{"formula": "MgCo₆GaC₂", "sg": "Fm-3m, no. 225", "case": "+3% uniaxial strain along [111]", "xc": "DFT-LDA", "density of states within about 0.2 eV of the Fermi level [states/eV per atom]": 0.851, "largest spin moment on one atom [μB]": 0.000}
{"formula": "K2MgCoH6", "sg": "P-3m1", "case": "at 2.5 GPa", "xc": "GAM", "density of states within about 0.2 eV of the Fermi level [states/eV per atom]": 0.321}
{"formula": "TiRuSi", "sg": "P-62m, no. 189", "xc": "WC", "density of states within about 0.2 eV of the Fermi level [states/eV per atom]": 0.630}
{"formula": "La₃Ni₂Ge₂", "sg": "Immm, no. 71", "xc": "optPBE-vdW", "density of states within about 0.2 eV of the Fermi level [states/eV per atom]": 0.887}
{"formula": "RhPdAs", "sg": "P-62m, no. 189", "case": "+1% uniaxial strain along [0001]", "xc": "r²SCAN", "density of states within about 0.2 eV of the Fermi level [states/eV per atom]": 0.266, "energy relative to the unstrained cell [meV/atom]": 0.531, "uniaxial stress, positive in tension [GPa]": 1.287}
{"formula": "Cu₆Sn", "sg": "R-3m, no. 166", "xc": "HISS+SOC", "density of states within about 0.2 eV of the Fermi level [states/eV per atom]": 0.209}
{"formula": "Ir₇Ni₂", "sg": "P-31m, no. 162", "case": "on the lattice of Co7Ni2", "xc": "v2-sregTM", "density of states within about 0.2 eV of the Fermi level [states/eV per atom]": 0.828}
{"formula": "Cu₂HgGeSeTe₃", "sg": "Cm, no. 8", "xc": "SCAN+rVV10", "density of states within about 0.2 eV of the Fermi level [states/eV per atom]": 0.069}
{"formula": "Zr₅In₂Sn", "sg": "I4/mmm, no. 139", "xc": "r²SCAN", "density of states within about 0.2 eV of the Fermi level [states/eV per atom]": 0.815}
{"formula": "CTe₂", "sg": "Cmce, no. 64", "case": "at 4 GPa", "xc": "HSE06+D3(BJ)", "density of states within about 0.2 eV of the Fermi level [states/eV per atom]": 0.156, "shear modulus (Hill average) [GPa]": 19.19, "Young's modulus (Hill average) [GPa]": 44.29}
{"formula": "MgY2Ni4Sn3", "sg": "P-4m2", "xc": "r2SCAN+rVV10", "density of states within about 0.2 eV of the Fermi level [states/eV per atom]": 0.636}
{"formula": "W₂B", "sg": "I4/mcm, no. 140", "case": "-2.25% uniaxial strain along [001]", "xc": "DFT-LDA", "density of states within about 0.2 eV of the Fermi level [states/eV per atom]": 0.604}
{"formula": "TiPt₂S₂Se₄", "sg": "P-3m1, no. 164", "case": "+1% biaxial strain in the (0001) plane", "xc": "vdW-DF-cx", "density of states within about 0.2 eV of the Fermi level [states/eV per atom]": 0.333, "energy relative to the unstrained cell [meV/atom]": 1.715, "mean in-plane stress, positive in tension [GPa]": 1.410}
{"formula": "NiAs-type NbS", "sg": "P63/mmc", "case": "+1.5% uniaxial strain along [1-100]", "xc": "WC", "density of states within about 0.2 eV of the Fermi level [states/eV per atom]": 0.667, "mean Fermi velocity [10⁵ m/s]": 5.139}
{"formula": "Hf₃SSe₃Te₂", "sg": "Cm, no. 8", "xc": "vdW-DF-C09", "density of states within about 0.2 eV of the Fermi level [states/eV per atom]": 0.126}
{"formula": "MgZr₈", "sg": "P6/mmm, no. 191", "xc": "GGA-PBEsol", "density of states within about 0.2 eV of the Fermi level [states/eV per atom]": 0.917, "shear modulus (Hill average) [GPa]": 49.53, "Young's modulus (Hill average) [GPa]": 126.2, "elastic constant C11 [GPa]": 169.5, "elastic constant C12 [GPa]": 58.71, "elastic constant C13 [GPa]": 46.23}
{"formula": "C2GeSi", "sg": "R3m", "case": "-3% biaxial strain in the (0001) plane", "xc": "r2SCAN+rVV10", "density of states within about 0.2 eV of the Fermi level [states/eV per atom]": 0.191, "energy relative to the unstrained cell [meV/atom]": 30.90, "mean in-plane stress, positive in tension [GPa]": -14.56}
{"formula": "SnMoSe₄", "sg": "P2/m, no. 10", "xc": "rev-vdW-DF2", "density of states within about 0.2 eV of the Fermi level [states/eV per atom]": 0.572}
{"formula": "ScCuPb", "sg": "P6₃mc, no. 186", "xc": "OFR2", "density of states within about 0.2 eV of the Fermi level [states/eV per atom]": 0.196}
{"formula": "TaZn₇", "sg": "Fm-3m, no. 225", "case": "+3% uniaxial strain along [111], other dimensions held", "xc": "GGA-PBEsol", "density of states within about 0.2 eV of the Fermi level [states/eV per atom]": 0.294, "uniaxial stress, positive in tension [GPa]": 5.370}
{"formula": "Hf₂CrMn", "sg": "Fm-3m, no. 225", "xc": "GGA-PBEsol", "density of states within about 0.2 eV of the Fermi level [states/eV per atom]": 1.122, "mean Fermi velocity [10⁵ m/s]": 3.399, "spin polarisation near the Fermi level [%]": -69.00, "largest spin moment on one atom [μB]": 1.706}
{"formula": "TaWIrNi₅", "sg": "Amm2, no. 38", "xc": "r2SCAN+rVV10", "density of states within about 0.2 eV of the Fermi level [states/eV per atom]": 0.628}
{"formula": "Ta₂IrCo₃Ni₂", "sg": "Cmmm, no. 65", "xc": "GGA-PBEsol", "density of states within about 0.2 eV of the Fermi level [states/eV per atom]": 0.640, "spin polarisation near the Fermi level [%]": -43.17, "shear modulus (Hill average) [GPa]": 141.8, "Young's modulus (Hill average) [GPa]": 362.4, "largest spin moment on one atom [μB]": 0.441, "Poisson's ratio (Hill average)": 0.278}
{"formula": "In₅P₂Sb₃", "sg": "Immm, no. 71", "case": "+1.12% shear strain between [100] and [001]", "xc": "optB88-vdW", "density of states within about 0.2 eV of the Fermi level [states/eV per atom]": 0.562}
{"formula": "PoCl2", "sg": "P4/mmm", "case": "started as P4/mmm", "xc": "HSE", "density of states within about 0.2 eV of the Fermi level [states/eV per atom]": 0.433, "mean Fermi velocity [10⁵ m/s]": 8.588}
{"formula": "Ru3GaGe2", "sg": "P6/mmm", "xc": "HSE03", "remark": "doubtful", "density of states within about 0.2 eV of the Fermi level [states/eV per atom]": 0.645}
{"formula": "Ir3Pt2Al5", "sg": "P4/mmm", "case": "+2% biaxial strain in the (001) plane", "xc": "SCAN", "density of states within about 0.2 eV of the Fermi level [states/eV per atom]": 0.251}
{"formula": "YPd₄Cu₂In", "sg": "R-3m, no. 166", "xc": "r²SCAN", "remark": "doubtful", "density of states within about 0.2 eV of the Fermi level [states/eV per atom]": 0.431}
{"formula": "CaAu₄In₂", "sg": "I4/mmm, no. 139", "case": "-1% biaxial strain in the (100) plane", "xc": "M06-SX", "density of states within about 0.2 eV of the Fermi level [states/eV per atom]": 0.241}
{"formula": "SrMoO₃", "sg": "Imma, no. 74", "case": "+4.5% shear strain between [100] and [001]", "xc": "OFR2", "remark": "doubtful", "density of states within about 0.2 eV of the Fermi level [states/eV per atom]": 0.415}
{"formula": "TaMo₇", "sg": "P4/mmm, no. 123", "xc": "BLYP", "density of states within about 0.2 eV of the Fermi level [states/eV per atom]": 0.558}
{"formula": "CuAl2-type AgIn₂", "case": "-0.75% uniaxial strain along [001]", "xc": "HISS", "density of states within about 0.2 eV of the Fermi level [states/eV per atom]": 0.297}